Computed values

clean Ge(100)-p(2×2) with buckled dimers, surface Ge atom (bonded to 3 Ge, and to C of the adsorbate; 0.4 Å below the adsorbate-free surface's top heavy atom) beside the adsorbed product of the step AlMe3 → AlMe2* + Me*, surface coverage 0.78 nm⁻²
functional: HSE06 ΔSCF on r2SCAN+rVV10 geometries
remark: its lab check passed, but had no case like this; a 3p hole stands in for the 3d one; the product may have lower forms
Ge 3d5/2 core ionization energy (relative to the vacuum level of the surface with no adsorbate, calibrated using one experimental peak): 33.89 eV
binding energy offset of the germanium 3d5/2 photoemission peak from the substrate's own peak: 0.07 eV